Calculated properties

At the LAK with a full core hole on r²SCAN geometries level, an O atom (neighbours Ga at 1.81 Å (which has 4 O), In at 2.01 Å (4 O), Zn at 2.02 Å (4 O); 1.88 Å from the defect) at an O vacancy (charge +2; the missing O was bonded to 2 In, 1 Ga and 1 Zn; nearest metals Ga at 2.1 Å, Zn at 2.4 Å, In at 2.4 Å, In at 2.6 Å and Ga at 3.2 Å) in amorphous In-Ga-Zn oxide (In:Ga:Zn = 2:1:2) (1 eV broadening, energy scale calibrated to ZnO's measured peak) (remark: not checked against measurements; a learned potential made the glass) shows a cross section at the 1st of 4 maxima in the O K-edge NEXAFS spectrum of 1.02 Mb, an absolute height of the 2nd of 4 peaks in the oxygen K-edge absorption spectrum of 0.69 Mb, an O K-edge XAS peak height (absolute cross section, 3rd of 4 peaks) of 0.59 Mb and a photoabsorption cross-section σ at O K-edge peak 4 of 4 of 0.52 Mb.
According to r²SCAN ΔSCF on HSE06 geometries, a Si atom (bonded to 2 O at 1.62 to 1.65 Å, 1 Si at 2.28 Å and 1 Ge at 2.36 Å; 0.9 Å into the Si0.5Ge0.5 from the interface) in a stack of SiO2 on strain-relaxed Si0.5Ge0.5(001) (remark: atoms' shifts narrowly missed their lab check; one small model of the interface; the alloy is an ordered stand-in; the frozen core made Si's shifts 12% too large in test molecules) has a Si 2p core-electron binding energy shift (ΔCEBE), with the Si0.5Ge0.5 interior average set to zero of 1.49 eV.
At the rev-vdW-DF2//r²SCAN+rVV10 level, trichloro(cyclopentadienyl)hafnium adsorbed on a full inhibitor layer of acetic acid (bound by AcOH + NH2* → C2H3O2* + NH3; 4.3 per nm²), less one molecule per cell, on a-Si3N4 surface bearing 4.3 NH2 groups and 4.3 NH groups per nm² (A = 1.16 nm² per cell) (remark: not checked against measurements; one patch of a glass that a learned potential made; the slab has a lower form) shows an adsorption energy for molecular (undissociated) adsorption, negative if favourable of -1.17 eV.
At the scalar-relativistic r²SCAN level, an isolated pair of neutral Li and Ru atoms (lowest electronic state found, the interaction energy over the bare nuclei's repulsion) (remark: not checked against measurements) shows a screening function at an interatomic distance of 0.8 Å of 0.0258, a screening function at an interatomic distance of 0.9 Å of 0.0177, a screening function at an interatomic distance of 1 Å of 0.0119, a screening function at an interatomic distance of 1.1 Å of 0.00799, a screening function at an interatomic distance of 1.2 Å of 0.00536 and a screening function at an interatomic distance of 1.3 Å of 0.00367.
According to rev-vdW-DF2//r²SCAN+rVV10, the etch step *AuCl + *Cl → AuCl2(g) (the Au is an adatom, and takes Cl from the terrace) on Au(111) + 0.9 Cl nm⁻² (terrace) (surface area of 1.16 nm² per cell) (remark: not checked against measurements; its electronic state is in doubt; the open-shell product is less sure; the saddle may be that of another motion) has an effective barrier including desorption, defined as the largest rise from any state to a later state of 2.47 eV.
According to PBEsol on rescaled r²SCAN geometries (VASP), Bi substituting for As at an intrinsic stacking fault (ISF) on (111) in GaAs [No. 216] (charge state 0, relative to its bulk site) (remark: not checked against measurements) has a relative defect energy ΔE at a hexagonal (h) site 0.4 Å from the fault mid-plane towards the anion-polar face of -0.031 eV and an E_site at d = 2.9 Å from the fault center (cation-face side, hexagonal layer) of -0.025 eV.
At the r²SCAN+SOC level, ullmannite-type PdSbSe (r²SCAN geometry) shows a ⟨vF⟩ of 4.38 ×10⁵ m/s.
According to HISS, V_O + 2 H near the amorphous SiO2/amorphous InGaZnO4 interface, model 2 (within non-crystalline SiO2, 1.7 Å from interface no. 1) (remark: one site in one model; includes a wider rearrangement of the stack; the passivant doesn't stay bonded at the defect; an unsure charge correction; its depth differs with its charge; not checked against measurements) has a reaction energy of passivation with H2 as the atomic reservoir, EF at midgap of amorphous InGaZnO4 (negative if exothermic) of -4.14 eV.
According to rev-vdW-DF2, a 5-atom Sb cluster on Si(111), with one H on each top Si atom (unreacted with the surface) (remark: the same calculation in r2SCAN+rVV10 missed its lab check; rests on an intact structure that is metastable against reacting with the surface) has an energy of the heaped or upright form less the flat-lying form of -0.85 eV.
According to transition-state theory on RPBE with PBEsol's prefactor, a single Mo adatom on Ru(0001) with Sn in a quarter of its top layer (remark: not checked against measurements; the added element's arrangement is assumed; the prefactor is assumed, and may be tenfold off) has a kex per path, adatom ↔ surface atom (T = 25 °C) of 3e-17 s⁻¹, a kex per path, adatom ↔ surface atom (T = 100 °C) of 2.1e-11 s⁻¹, a kex per path, adatom ↔ surface atom (T = 250 °C) of 9.1e-05 s⁻¹ and a kex per path, adatom ↔ surface atom (T = 400 °C) of 0.44 s⁻¹.
At the ωB97M-V/C-PCM//B3LYP-D4 level, the aqueous cleavage of the In-O bond of In(OH)2(H2O)-OSi(OH)3 (a cluster model of a silicate of In) by water (pure-water hydrolysis, 3 explicit water molecules added) (remark: this method missed its lab check; the change with temperature is unreliable; the metal has fewer neighbors than in many solids, so may react far more easily than its film; the metal may hold too few waters; ωB97M-V's barriers on metals are below measured ones; forms with a further bridge, which can be much lower, were left out) shows a log10 k (Eyring, per bond, k in s⁻¹, 80 °C, pure water) of 8.3 and a log10 k (Eyring, per bond, k in s⁻¹, 160 °C, pure water) of 9.1.
At the r²SCAN+rVV10 level, one NH3 molecule in CH2-bridged OSG (SiCOH) with CH2 at 25% of the bridging sites (modeled as Si32C16O48H32) (solute at rest in its lowest-energy site in one amorphous cell, centred 2.35 Å from the nearest atom of the solute-free host, minimum solute–host separation r(H–O) = 2.16 Å) (remark: the glass is a bond-switching model) shows a net AIM charge on the molecule of 0.02 e, a maximum bond length in the molecule of 1.021 Å, a maximum displacement d_max of any glass atom of 0.08 Å and a distortion energy of the glass matrix of 0.02 eV.